Computed values

Y₂RhAl₄Ge₂ (I4/mmm), (100) surface, 8.3 Å film by PBEsol => computed E_g 0.00 eV